CrCoPt$_6$ in P4mm
functional: BEEF-vdW
magnetic moment: 0.00 μB/atom